Calculated properties

[PBEsol on HSE06 geometries] wurtzite GaN (P63mc), calcium-cadmium pair (CaGa–CdGa), charge +1, spin 3/2, about C1 symmetry, nucleus: Ga with 4 N at 1.91 to 1.95 Å, 4.09 Å from the atom with the most spin (remark: a state with opposed spins is lower; the ground state is unsure): ⁶⁹Ga quadrupolar coupling constant CQ = -7.30 MHz, Voronoi atomic spin population ρ = 0.002 electrons
[HSE06] beta-Ga2O3, beryllium-magnesium pair (BeGa–MgGa), charge -1, spin 1/2, on the Ga site with 4 O at a mean 1.84 Å and the Ga site with 6 O at a mean 2.00 Å, about C1 symmetry, nucleus: Ga with 4 O at 1.83 to 1.86 Å, 3.36 Å from the atom with the most spin: ⁶⁹Ga quadrupolar coupling constant CQ = -17.3 MHz, electric field gradient asymmetry parameter = 0.85, Voronoi atomic spin population ρ = -0.001 electrons, s contribution to the site's PAW-sphere spin magnetisation = -0.001 electrons, site-projected net spin of p character (PAW sphere) = -0.001 electrons